Computed values

At the PBEsol level, the band of the symmetric Ru-C stretch of CH bonded to two C and Ru (one mode per cell) at the reacting site after the step RuCp2 → Ru(C5H5)* + C5H5* on Ru(0001), with a quarter layer of O in hcp hollows (2×2) (1.0 nm² cell) (remark: not checked against measurements; the product may have lower forms) shows an IR intensity per cell from the dynamic dipole normal to the surface of 3.7 km/mol. According to PBEsol, the band of the symmetric W-C stretch of C bonded to Mo, O and three W (mixed with the skeletal bend at C bonded to Mo, O and three W; the lower in wavenumber of 2 such; one mode per cell) at the reacting site after the step Mo(CO)6 → Mo(CO)5* + CO* on pristine W(110) (1.1 nm² cell) (remark: not checked against measurements; the product may have lower forms) has an IR intensity per cell from the dynamic dipole normal to the surface of 4.9 km/mol. According to PBEsol, the band of the rock of CH3 bonded to N (the highest in wavenumber of 3 such; 3 modes per cell) at the reacting site after the step N-H* + Hf(NMe2)4 → N-Hf(NMe2)3* + HNMe2 on β-Si₃N₄(101̄0) with 4.5 NH₂/nm² and 4.5 NH/nm² (1.3 nm² cell) (remark: not checked against measurements; the product may have lower forms; rough, from few k-points) has an in-plane IR intensity per cell (x + y) of 180 km/mol. At the PBEsol level, the band of the bend of SiH bonded to three Si (8 modes per cell) at the reacting site after the step SiCl4(g) → SiCl3* + Cl* (at two bonded surface atoms (bare Si and bare Si)) on otherwise H-terminated Si(110) (1.3 nm² cell) (remark: not checked against measurements; the product may have lower forms; rough, from few k-points) shows an in-plane IR intensity per cell (x + y) of 2000 km/mol. At the rev-vdW-DF2 level, the band of the scissor of CH2 bonded to two C (the lower in wavenumber of 2 such; one mode per cell) at the reacting site after the step Ru(EtCp)2 → C14H17Ru* + H* (Ru(EtCp)2 dissociates at a C-H bond of an ethyl's CH3) on Ir(111), with a quarter layer of O in fcc hollows (2×2) (1.0 nm² cell) (remark: not checked against measurements; the product may have lower forms) shows an IR intensity per cell from the dynamic dipole normal to the surface of 0.0 km/mol. According to rev-vdW-DF2, the band of the bend of OH bonded to two Zn (the lower in wavenumber of 2 such; one mode per cell) at the reacting site after the step O-HfCl3* + H2O → O-HfCl2(OH)* + HCl (earlier: HfCl4 binds at O-H and loses Cl as HCl) on a-InGaZnO₄ surface at a coverage of 6.9 OH/nm² (1.2 nm² cell) (remark: not checked against measurements; one small patch, and a learned potential made the glass; other bonds also changed, which the equation doesn't show; the product may have lower forms; less sure, as it couples to atoms that were held) has an IR intensity per cell from the dynamic dipole normal to the surface of 0.7 km/mol. According to PBEsol, the band of the symmetric C-H stretch of CH3 bonded to Al (4 modes per cell) at the reacting site after the step O-SiMe3* + Al2Me6 → O-Al2Me5* + SiMe4 (earlier: SiMe3(NMe2) binds at O-H and loses NMe2 as HNMe2) on SiO₂(101) (α-cristobalite, 4.9 single silanols/nm²) (1.6 nm² cell) (remark: not checked against measurements; the product may have lower forms) has an IR intensity per cell from the dynamic dipole normal to the surface of 3.9 km/mol. According to rev-vdW-DF2, the band of the antisymmetric C-H stretch of CH3 bonded to O (2 modes per cell) at the reacting site before the step OMe* → O* + CH3* (earlier: OMe is adsorbed alone) on pristine Mo(110) (1.1 nm² cell) (remark: not checked against measurements) has an IR intensity per cell from the dynamic dipole normal to the surface of 0.0 km/mol. According to PBEsol, the band of the W-O stretch of O bonded to Hf and W (one mode per cell) at the reacting site after the step HfCl4 → HfCl3* + Cl* on clean monoclinic WO₃(001) surface (1.1 nm² cell) (remark: not checked against measurements; the product may have lower forms; rough, from few k-points) has an in-plane IR intensity per cell (x + y) of 350 km/mol. According to rev-vdW-DF2, the band of the Hf-N stretch of N bonded to two C and Hf (mixed with the torsion of CH3 bonded to N; one mode per cell) at the reacting site after the step SiMe2(NMe2)2 → SiMe2(NMe2)* + NMe2* on clean monoclinic HfO₂(1̄11) surface (1.3 nm² cell) (remark: not checked against measurements; the product may have lower forms; less sure, as it couples to atoms that were held) has an IR intensity per cell from the dynamic dipole normal to the surface of 2.6 km/mol. At the rev-vdW-DF2 level, the band of the rock of CH3 bonded to N (the higher in wavenumber of 2 such; one mode per cell) at the reacting site after the step SiMe3(NMe2) → SiMe3* + NMe2* on bare InP(110) surface with no adsorbates (1.5 nm² cell) (remark: not checked against measurements; the product may have lower forms) shows an IR intensity per cell from the dynamic dipole normal to the surface of 0.2 km/mol. According to r²SCAN+rVV10, the band of the Al-O stretch of O bonded to Al and Mo (the higher in wavenumber of 2 such; one mode per cell) at the reacting site after the step MoO2Cl2 → MoO2Cl* + Cl* on pristine Al(111) (1.1 nm² cell) (remark: not checked against measurements; this method's intensities are noisy here, and weak ones by twofold or more; the product may have lower forms) has an IR intensity per cell from the dynamic dipole normal to the surface of 3.1 km/mol. At the r²SCAN+rVV10 level, the band of the rock of CH3 bonded to N (the highest in wavenumber of 3 such; one mode per cell) at the reacting site after the step SiMe3(NMe2) → SiMe3* + NMe2* on clean monoclinic ZrO₂(1̄11) surface (1.3 nm² cell) (remark: not checked against measurements; the product may have lower forms) shows an IR intensity per cell from the dynamic dipole normal to the surface of 4.8 km/mol. At the PBEsol level, the band of the Ge-H stretch of GeH bonded to three Si (one mode per cell) at the reacting site before the step O-H* + SiMe3(NMe2) → O-SiMe3* + HNMe2 on Si₀.₅Ge₀.₅(100) with OH bonded to each dimer's Si and H bonded to its Ge, alternating from side to side along the dimer row (1.2 nm² cell) (remark: not checked against measurements; one random arrangement of the alloy; rough, from few k-points) shows an in-plane IR intensity per cell (x + y) of 80 km/mol. According to rev-vdW-DF2, the band of the antisymmetric C-H stretch of CH3 bonded to N (the higher in wavenumber of 2 such; 3 modes per cell) at the reacting site after the step S-H* + Hf(NMe2)4 → S-Hf(NMe2)3* + HNMe2 on SH/H-terminated Ge(100)-(2×1) (one of each per dimer, all SH on the same side of the dimer row) (1.3 nm² cell) (remark: not checked against measurements; the product may have lower forms) has an IR intensity per cell from the dynamic dipole normal to the surface of 3.7 km/mol. At the r²SCAN+rVV10 level, the band of the S-H stretch of hydrogen-bonded SH2 bonded to Zn (the lower in wavenumber of 2 such; one mode per cell) at the reacting site before the step S-H* + MoO2Cl2 → S-MoO2Cl* + HCl on one-third dissociated H₂S monolayer on zinc-blende ZnS(110) (one molecule per surface Zn, fragments SH and H) (1.2 nm² cell) (remark: not checked against measurements) shows an IR intensity per cell from the dynamic dipole normal to the surface of 49 km/mol. At the PBEsol level, the band of the bend of OH bonded to Hf and La (mixed with the bend of OH bonded to three La; one mode per cell) at the reacting site after the step O-H* + O-HfCl3* → (O)2HfCl2* + HCl (earlier: HfCl4 binds at O-H and loses Cl as HCl) on hydroxylated hexagonal La2O3(0001), with 10.0 OH per nm² (1.2 nm² cell) (remark: not checked against measurements; one of several forms of this termination; the product may have lower forms) shows an IR intensity per cell from the dynamic dipole normal to the surface of 16 km/mol. At the r²SCAN+rVV10 level, the band of the bend of CH bonded to two C (mixed with the bend of CH bonded to two C and two Co; the highest in wavenumber of 3 such; one mode per cell) at the reacting site after the step aniline → NHPh* + H* (aniline dissociates at a bond to H) on bare Co(0001) (0.8 nm² cell) (remark: not checked against measurements; the product may have lower forms) shows an IR intensity per cell from the dynamic dipole normal to the surface of 0.3 km/mol. At the rev-vdW-DF2 level, the band of the symmetric Hf-O stretch of O bonded to two Al and Hf (mixed with the skeletal bend at Al bonded to six O; bend of OH bonded to two Al and Hf; one mode per cell) at the reacting site before the step O-H* + (O)2HfCl2* → (O)3HfCl* + HCl (earlier: HfCl4 binds at O-H and loses Cl as HCl, then the grafted group loses Cl as HCl to another O-H) on α-Al₂O₃(0001) (hydroxylated, bridging OH: 15.3 nm⁻²) (1.4 nm² cell) (remark: not checked against measurements) shows an IR intensity per cell from the dynamic dipole normal to the surface of 34 km/mol. At the PBEsol level, the band of the symmetric Ru-C stretch of CH bonded to two C and Ru (one mode per cell) at the reacting site after the step RuCp2 → Ru(C5H5)* + C5H5* on bare Cu(111) (0.9 nm² cell) (remark: not checked against measurements; the product may have lower forms) shows an IR intensity per cell from the dynamic dipole normal to the surface of 3.0 km/mol. At the r²SCAN+rVV10 level, the band of the symmetric N-H stretch of NH2 bonded to Al and Hf (one mode per cell) at the reacting site before the step N-H* + N-Hf(NH2)3* → (N)2Hf(NH2)2* + NH3 (earlier: HfCl4 binds at N-H and loses Cl as HCl, then NH3 replaces the grafted group's Cl with NH2, releasing HCl (three times)) on (NH₂ + H)/AlN(101̄0) at full coverage (one NH₂ atop each surface Al, one H atop each surface N) (0.9 nm² cell) (remark: not checked against measurements) shows an IR intensity per cell from the dynamic dipole normal to the surface of 1.8 km/mol.